Simulation summary

Ba3CaRu2O9 [P-3m1] by PBEsol+U -> high-frequency dielectric constant 7.15, vibrational part of the static dielectric constant 17.8, RI 2.67, optical birefringence 0.062, reflectance R (hν < Eg) 0.207, αe 32.9 Å³ per formula unit
SrCaHf2O6 [Pmc2_1] by r2SCAN meta-GGA -> high-frequency dielectric constant 4.08, vibrational part of the static dielectric constant 24.9, RI 2.02, optical birefringence 0.009, reflectance R (hν < Eg) 0.114, αe 16.0 Å³ per formula unit
EuMgF4 [Cmcm] by HSE06 hybrid DFT -> high-frequency dielectric constant 2.22, RI 1.49, optical birefringence 0.036, reflectance R (hν < Eg) 0.039, αe 5.56 Å³ per formula unit
cubic K2MnF6 by HSE06 hybrid DFT -> high-frequency dielectric constant 2.13, RI 1.46, optical birefringence 0.000, reflectance R (hν < Eg) 0.035, αe 8.75 Å³ per formula unit
Na5ErMo4O16 [I4_1/a] by r2SCAN meta-GGA -> high-frequency dielectric constant 3.14, vibrational part of the static dielectric constant 4.56, RI 1.77, optical birefringence 0.016, reflectance R (hν < Eg) 0.078, αe 36.1 Å³ per formula unit
BaAg2SiSe2S2 [C2] by HSE06 hybrid DFT -> high-frequency dielectric constant 5.84, RI 2.42, optical birefringence 0.169, reflectance R (hν < Eg) 0.172, αe 28.6 Å³ per formula unit
Rb2Pd3S4 [Fddd] by r2SCAN meta-GGA -> high-frequency dielectric constant 5.95, vibrational part of the static dielectric constant 3.58, RI 2.44, optical birefringence 0.517, reflectance R (hν < Eg) 0.175, αe 33.4 Å³ per formula unit
ZnInAlSe4 [I-4] by HSE06 hybrid DFT -> high-frequency dielectric constant 6.03, RI 2.46, optical birefringence 0.005, reflectance R (hν < Eg) 0.178, αe 26.7 Å³ per formula unit
double perovskite Sr2ZnWO6 [P2_1/c] by HSE06 hybrid DFT -> high-frequency dielectric constant 4.15, RI 2.04, optical birefringence 0.008, reflectance R (hν < Eg) 0.117, αe 15.3 Å³ per formula unit
ZnSnO3 [Pnma] by HSE06 hybrid DFT -> high-frequency dielectric constant 4.18, RI 2.04, optical birefringence 0.021, reflectance R (hν < Eg) 0.118, αe 6.75 Å³ per formula unit
rock-salt KCl [Fm-3m] by r²SCAN and r²SCAN+rVV10 -> high-frequency dielectric constant 2.28, vibrational part of the static dielectric constant 2.22, RI 1.51, optical birefringence 0.000, reflectance R (hν < Eg) 0.041, αe 4.32 Å³ per formula unit; vs measured: electronic permittivity 2.13 (NaCl structure, square of refractive index), refractive index 1.474 (at 2700 nm)
Ag2MgF4 [Cmmm] by r2SCAN meta-GGA -> high-frequency dielectric constant 2.55, vibrational part of the static dielectric constant 3.81, RI 1.60, optical birefringence 0.090, reflectance R (hν < Eg) 0.053, αe 9.01 Å³ per formula unit
ZnGeF4 [P-1] by r²SCAN and r²SCAN+rVV10 -> high-frequency dielectric constant 2.78, vibrational part of the static dielectric constant 8.37, RI 1.67, optical birefringence 0.063, reflectance R (hν < Eg) 0.063, αe 6.98 Å³ per formula unit
ZnSb2F12 [P-1] by HSE06 hybrid DFT -> high-frequency dielectric constant 2.16, RI 1.47, optical birefringence 0.003, reflectance R (hν < Eg) 0.036, αe 12.8 Å³ per formula unit
Mg2Cr2O7 [P-1] by r²SCAN+U and HSE06 -> high-frequency dielectric constant 3.82, vibrational part of the static dielectric constant 4.89, RI 1.95, optical birefringence 0.108, reflectance R (hν < Eg) 0.104, αe 15.1 Å³ per formula unit
La3InO6 [Cmc2_1] by HSE06 hybrid DFT -> high-frequency dielectric constant 3.93, RI 1.98, optical birefringence 0.056, reflectance R (hν < Eg) 0.109, αe 19.4 Å³ per formula unit
YSAG (Y3Sc2Al3O12) by r2SCAN meta-GGA -> high-frequency dielectric constant 3.66, vibrational part of the static dielectric constant 10.1, RI 1.91, optical birefringence 0.000, reflectance R (hν < Eg) 0.098, αe 26.3 Å³ per formula unit; vs measured: refractive index 1.86 (garnet, at 1060 nm)
CaV3O7 [Pnma] by PBEsol+U -> high-frequency dielectric constant 3.99, vibrational part of the static dielectric constant 4.06, RI 2.00, optical birefringence 0.110, reflectance R (hν < Eg) 0.111, αe 17.1 Å³ per formula unit
KIn5S8 [C2/m] by r2SCAN meta-GGA (remark: has imaginary modes) -> high-frequency dielectric constant 6.11, RI 2.47, optical birefringence 0.109, reflectance R (hν < Eg) 0.180, αe 50.5 Å³ per formula unit, ωLO,max 368 cm^-1
cubic LaGaO3 by HSE06 hybrid DFT -> high-frequency dielectric constant 4.47, RI 2.12, optical birefringence 0.000, reflectance R (hν < Eg) 0.128, αe 7.47 Å³ per formula unit
CaLa2Cu2O6 [I4/mmm] by r²SCAN and HSE06 -> high-frequency dielectric constant 4.83, vibrational part of the static dielectric constant 32.8, RI 2.20, optical birefringence 0.130, reflectance R (hν < Eg) 0.140, αe 18.8 Å³ per formula unit
Ag2MnF6 [C2/m] by r²SCAN+U and HSE06 (remark: has imaginary modes) -> high-frequency dielectric constant 3.20, vibrational part of the static dielectric constant 3.33, RI 1.79, optical birefringence 0.039, reflectance R (hν < Eg) 0.080, αe 12.3 Å³ per formula unit
Ba2Ca2BiSbO [I4mm] by r²SCAN and r²SCAN+rVV10 -> high-frequency dielectric constant 8.45, vibrational part of the static dielectric constant 12.1, RI 2.91, optical birefringence 0.315, reflectance R (hν < Eg) 0.238, αe 36.3 Å³ per formula unit
ZnSe [P6_3mc] by HSE06 hybrid DFT -> high-frequency dielectric constant 6.01, RI 2.45, optical birefringence 0.006, reflectance R (hν < Eg) 0.177, αe 6.79 Å³ per formula unit; vs measured: ZnSe (F-43m): refractive index 2.44 (at 2300 nm); ZnSe (cubic, F-43m): electronic permittivity 5.9